Calculated properties

LDA gives Cd2Al4S7O [R3m] (remark: doubtful: it includes the strain energy of another functional's geometry) an E_mix (ref. CdAl2O4 and CdAl2S4, both Fd-3m) of 86.08 meV atom⁻¹.